## Ti2V2Si3Ni [Pm]
PET-OMat-S (machine-learned potential) results
compression modulus: 160 GPa